Simulation summary

## CaCr2O5 in P21/m
PBEsol results
remark: not the ground state
density of states within about 0.4 eV of the Fermi level: 0.470 states/eV per atom
spin polarisation near the Fermi level: 0.34 %
largest spin moment on one atom: 1.518 μB

## CdHg3Te4 in Pmn21, -1.5% biaxial strain in the (001) plane
GAM results
volume: 38.5 Å³/atom

## BaBiCuS3 in P21/m, uniaxial [010] strain of +1.5%
HSE06 results
calculated band gap: 1.79 eV

## CuIrSr2 in R3m
r²SCAN results
density: 5.739 g/cm³
mean distance to the nearest neighbour: 2.807 Å
lattice constant a: 4.277 Å
lattice constant c: 23.61 Å
mean distance from the Cu site to its 3 nearest neighbours: 2.470 Å

## Cu3FeTa4 in Pmmm
mBEEF results
density of states within about 0.2 eV of the Fermi level: 0.616 states/eV per atom
spin polarisation near the Fermi level: 34.95 %
largest spin moment on one atom: 1.705 μB

## Cu3In4Sn in P4mm
optB88-vdW results
volume: 20.9 Å³/atom

## AsCuLiRb in P21/m, biaxial ε∥ = +3%, (001) plane
DSH results
calculated band gap: 1.57 eV

## HfO4Pb2 in I4/mmm, at a pressure of 15 GPa
revPBE0 results
calculated band gap: 3.40 eV

## As3KMg4 in R-3m, at the lattice parameters of KMg4Sb3
HSEsol results
calculated band gap: 0.81 eV

## BiCrS2 in C2/m
HSE06 results
volume: 21.8 Å³/atom

## CaO6Pb2Ru in R-3, uniaxial [1-100] strain of +1.5%
HSE06 results
density of states within about 0.2 eV of the Fermi level: 0.182 states/eV per atom
spin polarisation near the Fermi level: 99.84 %
largest spin moment on one atom: 1.539 μB

## Br3RbZr in P63/mmc
SevenNet-0 (machine-learned potential) results
formation energy: -1.47 eV/atom

## HfSe6Zr2 in P-3m1
r²SCAN results
volume: 23.5 Å³/atom

## BiTe3Y4 in P2/c
r²SCAN results
formation energy: -1.45 eV/atom

## AgGa2LiSe4 in I-4
MACE-MPA-0 (machine-learned potential) results
volume: 25.0 Å³/atom

## Rh, under uniaxial strain of +2.4% in the [111] direction, other dimensions fixed
revTPSS results
calculated band gap: 0.00 eV
experimental value: unstrained Rh (Fm-3m): band gap = 0 eV (a metal, no gap)

## O7Sb2Zn2 in C2/m
PET-OMAD-S (machine-learned potential) results
remark: without LO-TO splitting
highest zone-center phonon: 897 cm-1

## Y6PbGe3Si4 in P1
LDA results
density of states within about 0.4 eV of the Fermi level: 0.452 states/eV per atom

## GaAl4As4Sb in I-4m2
r²SCAN results
formation energy: -0.50 eV/atom

## Cu2NiRh3 in P4mm
PBEsol results
density of states within about 0.2 eV of the Fermi level: 1.278 states/eV per atom

## Cd2MgPd5 in I4/mmm
r²SCAN results
elastic constant C33: 147.7 GPa
elastic constant C44: 82.35 GPa
Poisson's ratio (Hill average): 0.365
longitudinal speed of sound in a polycrystal: 4.319 km/s
transverse speed of sound in a polycrystal: 1.993 km/s
elastic Debye temperature: 264.9 K

## HgSeSnTe in P63mc
r²SCAN+rVV10 results
volume: 33.1 Å³/atom

## CdP4Sc4Se in R3m
r²SCAN results
density: 3.102 g/cm³
mean distance to the nearest neighbour: 2.556 Å
lattice constant a: 4.221 Å
lattice constant c: 51.55 Å
mean distance from the Sc site to its 4 nearest neighbours: 2.569 Å

## Hf2IrSi2 in P4/mbm
PET-OMat-S (machine-learned potential) results
lowest optical phonon at the zone centre (negative if imaginary): 77.68 cm⁻¹

## cubic KNbO3
HSE06 results
calculated smallest direct gap: 3.557 eV
median energy of the optical transitions: 7.277 eV

## ScPdGa in Pnma
WC results
density of states within about 0.4 eV of the Fermi level: 0.541 states/eV per atom

## MgO5V2 in Cmcm
LAK results
magnetic moment: 0.25 μB/atom

## Pb4S7Sn3 in Imm2, uniaxial [100] strain of -1.5%
PET-OMat-S (machine-learned potential) results
energy relative to the unstrained cell: 0.934 meV/atom
uniaxial stress, positive in tension: -0.752 GPa

## CuLaOP in R-3m
r²SCAN results
density of states within about 0.2 eV of the Fermi level: 0.460 states/eV per atom

## Ge2NiPd2Ti in P-4m2
SCAN results
calculated band gap: 0.00 eV

## C10H16N2Se2 in P-1, at a pressure of 1 GPa
rVV10 results
hole mass (harmonic mean over directions): 2.106 m_e

## Ru2CuNiAl4 in P4mm
r²SCAN results
elastic constant C33: 257.2 GPa
elastic constant C44: 111.0 GPa
Poisson's ratio (Hill average): 0.286
longitudinal speed of sound in a polycrystal: 6.571 km/s
transverse speed of sound in a polycrystal: 3.596 km/s
elastic Debye temperature: 509.6 K